First-principles data

At the hybrid DFT (HSE06) level, interstitial Au in wurtzite GaN [P63mc] (net spin 0 μB at charge +1 and 1 μB at charge 0, in a metastable form at charge +1) (remark: from an extrapolated curve; such values missed their lab check) shows an E(q = 0, R_eq of q = +1) − E(q = 0, R_eq of q = 0) of 1.14 eV.
At the HISS level, a vanadium interstitial defect in Si (net magnetization 3 μB (q = +2), 4 μB (q = +1)) (remark: this level is far from its measurements; such values missed their lab check) shows an E(q = +2, R_eq of q = +1) − E(q = +2, R_eq of q = +2) of 0.02 eV, a S_HR in charge state +2, from the geometry of charge state +1 of 0.54, a 1D effective phonon energy ħΩ, charge +2, +2/+1 CCD of 32 meV, an E(q = +1, R_eq of q = +2) − E(q = +1, R_eq of q = +1) of 0.02 eV, a S_HR in charge state +1, from the geometry of charge state +2 of 0.54 and a 1D effective phonon energy ħΩ, charge +1, +2/+1 CCD of 32 meV.
At the HISS level, substitutional Sn on the Zn site (Sn_Zn) in zinc-blende ZnS (net magnetization 0 μB (q = +2), 1 μB (q = +1)) (remark: such values missed their lab check) shows an E(q = +2, R_eq of q = +1) − E(q = +2, R_eq of q = +2) of 0.80 eV, a S_HR in charge state +2, from the geometry of charge state +1 of 22, a 1D effective phonon energy ħΩ, charge +2, +2/+1 CCD of 36 meV, an E(q = +1, R_eq of q = +2) − E(q = +1, R_eq of q = +1) of 0.82 eV, a S_HR in charge state +1, from the geometry of charge state +2 of 24 and a 1D effective phonon energy ħΩ, charge +1, +2/+1 CCD of 33 meV.
According to DFT (r2SCAN), the C-H pair (C_O–H_i) in baddeleyite-type HfO2 (O sublattice position coordinated by 3 Hf atoms, mean separation 2.08 Å, total spin magnetization 0 μB (charge state +3), 1 μB (charge state +2), metastable state of the +2 defect) (remark: it has rearranged away from the named sites; one charge is never the lowest (negative U); such values missed their lab check) has an E(q = +3, R_eq of q = +2) − E(q = +3, R_eq of q = +3) of 1.13 eV, a S_HR in charge state +3, from the geometry of charge state +2 of 37, a 1D effective phonon energy ħΩ, charge +3, +3/+2 CCD of 25 meV and a 1D effective phonon energy ħΩ, charge +2, +3/+2 CCD of 25 meV.